First-principles data

vacant As site near the interface of Al2O3 with As-terminated GaAs(001), d = 0.7 Å into GaAs, interface 1: upper As-term. GaAs(001)/Al2O3 | r²SCAN (remark: one site in one model; includes a wider rearrangement of the stack; the defect moves or rebonds away from this site; the same calculation in HSE06 missed its lab check) | E(0/-1) − E_V, with E_V of GaAs 0.16 eV
near-interface interstitial H atom in the HfO2-on-GaAs(110) stack, 0.2 Å into the GaAs from interface 2, the lower (110) face of GaAs against HfO2, bonded to 1 O at charge +1, bonded to 2 Hf at charge -1 | HISS (remark: one site in one model; one charge is only metastable; its depth differs with its charge; the same calculation in HSE06 missed its lab check) | E(0/-1) − E_V, with E_V of GaAs -0.14 eV